Calculated properties

Stillinger-Weber (force field) gives Hg3SeTe2 (space group I-4m2) a mean atomic volume of 31.8 Å3/atom.

PBEsol+D3(BJ) gives CsHg2TlTe4 (space group I222) (remark: doubtful: it relaxed to a cell whose proportions differ from the given one's by over 8%) a mean atomic volume of 35.4 Å3/atom.

SevenNet-0 (machine-learned potential) predicts that RhAg2F8 (space group C2/m) has a mean atomic volume of 15.2 Å3/atom.

DFT (r2SCAN) predicts that HfIrCoAl (space group I-4m2) has a mean atomic volume of 14.8 Å3/atom.

DFT (r2SCAN) gives CaCoTeO5 (space group C2/c) a mean atomic volume of 13.0 Å3/atom.

PET-OMat-S (machine-learned potential) predicts that Mn3Rh2Pt (space group P-3m1) has a mean atomic volume of 14.4 Å3/atom.

DFT (PBEsol) predicts that Cu2HgSiSe2Te2 (space group Fmm2) has a mean atomic volume of 24.6 Å3/atom.

SevenNet-l3i5 (machine-learned potential) predicts that Ag2Pt2AlGa (space group Pm) has a mean atomic volume of 16.1 Å3/atom.

SevenNet-0 (machine-learned potential) gives Ti3MoGa2 (space group P4/mmm) a mean atomic volume of 16.1 Å3/atom.

TPSS predicts that LaScVAsO8 (space group I-4m2) has a mean atomic volume of 13.7 Å3/atom.

r2SCAN+rVV10 gives Ti2Co3NiGe4 (space group C222) a mean atomic volume of 13.6 Å3/atom.

DFT (PBEsol) predicts that Sc4AsP2S (space group Cmmm) has a mean atomic volume of 18.2 Å3/atom.

BEEF-vdW gives YZr3Cu2 (space group P4mm) a mean atomic volume of 20.8 Å3/atom.

DFT (PBEsol) predicts that TiV4Cr (space group C2/m) has a mean atomic volume of 13.2 Å3/atom.

MEAM (force field) predicts that Pt2Ni (space group I41/amd) has a mean atomic volume of 13.8 Å3/atom.

r2SCAN+rVV10 predicts that Rh2CuAl3 (space group P2/m) has a mean atomic volume of 13.1 Å3/atom.

PET-OMat-S (machine-learned potential) predicts that Ta6W5Al (space group Immm) has a mean atomic volume of 17.1 Å3/atom.

PET-OMat-S (machine-learned potential) gives Ca2Ni3O8 (space group C2/m) a mean atomic volume of 11.3 Å3/atom.

DFT (PBEsol) predicts that Ni6Cu5Al (space group Immm) has a mean atomic volume of 10.9 Å3/atom.

PET-OMat-S (machine-learned potential) predicts that Pt2InGa3 (space group Pn-3m) has a mean atomic volume of 19.5 Å3/atom.

DFT (LDA) predicts that Mg2Cd2S3Se (space group Pmmm) has a mean atomic volume of 19.1 Å3/atom.

rev-vdW-DF2 gives TeOS (space group P2_1/m) (remark: doubtful: it relaxed to a cell whose proportions differ from the given one's by over 8%) a mean atomic volume of 18.2 Å3/atom.

PET-MAD-S 1.6 (machine-learned potential) gives Y4HfZrC6 (space group C2/m) a mean atomic volume of 15.2 Å3/atom.

BEEF-vdW predicts that RhPS (space group P2_13) has a mean atomic volume of 15.5 Å3/atom.